With HSE06+D3(BJ), we obtain for AsPTe$_{3}$ (Cm) an atomic volume of 25.6 A^3/atom. Calculations on Nb$_{2}$WMo (F$\bar{4}$3m) with LDA yield an atomic volume of 16.0 A^3/atom. Calculations on BaRaPd$_{2}$O$_{6}$ (P3m1) with HSE06 yield an atomic volume of 15.5 A^3/atom. With r2SCAN, we obtain for Na3AsSe4 (I-43m) an atomic volume of 24.9 A^3/atom.